* the reaction Mo(CO)6* → Mo(CO)5* + CO* on Mo(110) precovered with 11.4 O per nm², 1.75 nm² cell: RPBE//rev-vdW-DF2 (remark: the layer rearranges into a higher form than its reference, and a lower one may exist; the layer has a lower arrangement that the search missed; the reactant is unbound in this method, so this means little) intrinsic activation energy of the surface step, from the adsorbed reactant 0.55 eV
* SiC (P63mc), interstitial Li at the stacking fault (4,1) on (0001), 4H polytype, Zhdanov numbers counted towards the Si face, charge +1, relative to its lowest site in the bulk on the polar fault's lower-energy side: HSE06 on r²SCAN geometries (VASP) (remark: not checked against measurements; uncertain by about 0.005 eV from the potential step across the fault) site energy E_site for a position adjacent to 4 C and offset 0.9 Å from the middle of the fault toward the anion-polar face 0.069 eV, site energy E_site for a position adjacent to 4 C and offset 3.5 Å from the middle of the fault toward the anion-polar face 0.009 eV
* gaseous BMe2(NHtBu), name: (tert-butylamino)dimethylborane: ωB97M-V//ωB97X-D3(BJ) (remark: not checked against measurements) AIE 8.59 eV
* Cu(111) (clean surface), reaction HfCp(NMe2)3 → C11H22HfN3* + H* (by C-H scission; HfCp(NMe2)3 = (cyclopentadienyl)tris(dimethylamido)hafnium) at a full inhibitor layer of pyrrole (bound by pyrrole → C4H4N* + ½ H2; 4.0 per nm²), less one molecule per cell,, A = 1.48 nm² per cell: optB88-vdW//r²SCAN+rVV10 (remark: not checked against measurements; a product has no bond to the surface, and might desorb) ΔE, separated reactants → adsorbed products -0.86 eV
* Si–O bond cleavage in Si(OH)2F-OSiH3 (SiO2 cluster model) by OH⁻ and N(CH3)4⁺ in aqueous solution, extra explicit H2O: 3, etchant: 1 mol/L, preassociated, mechanism: associative, path: alternative to lowest found: r²SCAN-D4/SMD//B3LYP-D4 (remark: this method missed its lab check) overall free-energy barrier ΔG‡ (25 °C, largest climb from the reactants or any earlier minimum) 55.7 kJ/mol
* one Ca atom on free-standing monolayer h-BN with a six-atom hole (one ring) whose 6 rim atoms each carry one H: HSE06+rVV10 on r²SCAN+rVV10 geometries (remark: not checked against measurements) activation energy for penetration of the sheet from the site where it lands 1.85 eV
* slab model of the orthorhombic Pca21 ZrO2 (110) surface (free-standing, 8 cation layers), polar axis: c, biaxial strain: -3%, adsorbates: none: PBEsol on r²SCAN+rVV10 geometries (remark: not checked against measurements; it may have no barrier to the lower form; only metastable) γ_surf (mean of both faces, relative to the equally strained crystal) 1.7 J m-2, energy relative to the unstrained bulk monoclinic (P21/c) phase 579.7 meV per cation, absolute vacuum-level difference between the two surfaces 0.81 eV
* amorphous InGaZnO4, O atom (bonded to 1 In and 2 Ga; 3.83 Å from the defect) at interstitial H (charge +1; as a hydroxyl; nearest metals Zn at 2.3 Å, Ga at 2.4 Å, Zn at 2.8 Å, In at 3.0 Å and Ga at 3.1 Å): HSE06 on r²SCAN geometries (remark: such values missed their lab check; a learned potential made the glass; the structure isn't a minimum in HSE06; includes a lasting rearrangement of the glass) nuclear quadrupole coupling constant C_Q of ¹⁷O 5.50 MHz
* near-interface oxygen vacancy in a-Al2O3/a-In3GaZn2O8, 0.4 Å into the amorphous Al2O3 from interface 2, total charge +1, reaction: H in the O vacancy → the vacancy + H on a nearby anion: r²SCAN + harmonic transition-state theory (remark: one path at one site in one model; the products have a lower arrangement; only H's modes are counted; no tunnelling; not checked against measurements) factor by which the reverse reaction is faster with hydrogen than with deuterium at 125 °C 4.5, factor by which the reverse reaction is faster with hydrogen than with deuterium at 400 °C 2.5
* polar Pca2₁ phase of Hf0.5Zr0.5O2 with 6.25 cat.% Y and compensating vacancies on 1.56% of O sites, 0% biaxially strained (111) film, disorder represented by a single Hf15Zr15Y2O63 SQS, concerted polarization flip, polar and spacer layers exchanging roles: DFT (r2SCAN) (remark: not checked against measurements) polarisation switching barrier 47.4 meV per formula unit, energy of the switched state relative to the initial state, with the dopant sites unchanged 15.9 meV per formula unit, ½ΔP on switching, c-axis component 46.7 μC/cm2
* amorphous SiO2 with 4.1 OH/nm², reaction O-[C4H12NSi]* + HfCpCl3 → O-Hf(C5H5)Cl2* + [C4H12NSi]Cl (HfCpCl3 = trichloro(cyclopentadienyl)hafnium) at a full inhibitor layer of bis(dimethylamino)dimethylsilane (bound by SiMe2(NMe2)2 + H* → SiC4H12N* + C2H7N; 2.1 per nm²), less one molecule per cell,, A = 1.45 nm² per cell: r²SCAN+rVV10 (remark: one patch of a glass that a learned potential made; the reference layer relaxed to a lower form; the slab has a lower form) reacting Si···Cl separation at the transition state 2.43 Å, reacting Hf···O separation at the transition state 2.30 Å, reacting Si···O separation at the transition state 2.17 Å, reacting Hf···Cl separation at the transition state 2.57 Å
* unsupported 8-cation-layer HfO2 (-101) slab cleaved from the monoclinic P21/c phase, surface loading of 5 H2O for every 35 Å² of each face: PBEsol on r²SCAN+rVV10 geometries (remark: not checked against measurements; some molecules are loosely bound and turn easily; sensitive to the arrangement of H) absolute vacuum-level difference between the two surfaces 0.14 eV
* the gas-phase dissociative ionization e⁻ + InCl3(thf) → InCl3 + THF⁺ + 2 e⁻, thf: tetrahydrofuran: r²SCAN-D4//ωB97X-D3(BJ) (remark: not checked against measurements) thermochemical threshold at 0 K 10.09 eV
* surface decomposition of CH3CNCH2* to CH2CNCH2* + H* on the Al termination of θ-CuAl2(001): harmonic transition-state theory on RPBE//rev-vdW-DF2 (remark: the surface itself rearranges) log10 of the reverse rate constant in s⁻¹ at 300 °C, per site at unit coverages 3.9
* amorphous In-Ga-Zn oxide (In:Ga:Zn = 3:1:2), O atom (bonded to 2 In, 1 Ga and 1 Zn at 1.88 to 2.25 Å), defect-free, quenched sample 7: r²SCAN with semicore states (remark: such values missed their lab check; a learned potential made the glass) nuclear quadrupole coupling constant C_Q of ¹⁷O 1.54 MHz
* amorphous oxide with a metal composition of In:Ga:Zn = 2:1:1, O atom (bonded to 1 In, 1 Ga and 2 Zn at 1.88 to 2.23 Å), non-defective cell, melt-quench realization 5: HSE06 on r²SCAN geometries (remark: such values missed their lab check; a learned potential made the glass; the sign means little, as η is near 1) nuclear quadrupole coupling constant C_Q of ¹⁷O 1.28 MHz